DFT results

Crystal  Symmetry  experiment  Theory  Result
Zr2Ti19Al39  Pmm2  -  r2SCAN  density 3.71 g/cm³; formation energy ΔEcp relative to the most competing phases 19 meV atom⁻¹; cohesive energy 4.47 eV per atom; N(EF) 0.36 per eV per atom
NbAlSb  P4/nmm  -  r2SCAN  density 6.80 g/cm³; formation energy ΔEcp relative to the most competing phases 142 meV atom⁻¹; cohesive energy 4.45 eV per atom; N(EF) 0.49 per eV per atom
Ca4Ga7AlO16  Pm  -  r2SCAN  density 4.94 g/cm³; formation energy ΔEcp relative to the most competing phases 23 meV atom⁻¹; cohesive energy 5.30 eV per atom
Pt14AlGe  P4/mmm  -  r2SCAN  density 19.38 g/cm³; formation energy ΔEcp relative to the most competing phases 28 meV atom⁻¹; cohesive energy 5.68 eV per atom; N(EF) 1.16 per eV per atom
Cu4GeS2F4  P4/mnc  -  r2SCAN+rVV10  density 4.01 g/cm³; cohesive energy 3.85 eV per atom
Sr2NBr  R-3m  -  r2SCAN  density 4.55 g/cm³; formation energy ΔEcp relative to the most competing phases -109 meV atom⁻¹; cohesive energy 3.95 eV per atom
KCa3Pb3Cl13  R3  -  r2SCAN  density 3.65 g/cm³; formation energy ΔEcp relative to the most competing phases 32 meV atom⁻¹; cohesive energy 3.68 eV per atom
Cs7Zn12InSe16  Cm  -  r2SCAN+rVV10  density 5.15 g/cm³; formation energy ΔEcp relative to the most competing phases 22 meV atom⁻¹; cohesive energy 3.02 eV per atom
SmHf2Rh3  P4/mmm  -  r2SCAN  density 12.16 g/cm³; formation energy ΔEcp relative to the most competing phases 4 meV atom⁻¹; N(EF) 0.80 per eV per atom
CsRbInAlSe4  P4/nbm  -  r2SCAN+rVV10  density 4.67 g/cm³; formation energy ΔEcp relative to the most competing phases 40 meV atom⁻¹; cohesive energy 3.57 eV per atom
NbMoAs2S4  P21/c  -  PBEsol  density 5.19 g/cm³; formation energy ΔEcp relative to the most competing phases 42 meV atom⁻¹; N(EF) 0.34 per eV per atom
CaMn(BO3)2  R-3c  -  r2SCAN  density 3.51 g/cm³; formation energy ΔEcp relative to the most competing phases 22 meV atom⁻¹; cohesive energy 6.11 eV per atom
FeNi8Ga3  P4/mmm  -  r2SCAN  density 9.04 g/cm³; formation energy ΔEcp relative to the most competing phases 26 meV atom⁻¹; cohesive energy 4.46 eV per atom; N(EF) 0.53 per eV per atom
Sc2S3  Fddd  density 2.91 g/cm³, cohesive energy 5.71 eV per atom (heats of formation)  r2SCAN+rVV10  density 2.94 g/cm³; cohesive energy 5.75 eV per atom
PdHfTi2S6  Cm  -  r2SCAN  density 4.80 g/cm³; formation energy ΔEcp relative to the most competing phases 46 meV atom⁻¹; cohesive energy 5.17 eV per atom
RbZr4O2N3  P-3m1  -  r2SCAN  density 6.55 g/cm³; formation energy ΔEcp relative to the most competing phases 72 meV atom⁻¹; cohesive energy 6.58 eV per atom; N(EF) 0.02 per eV per atom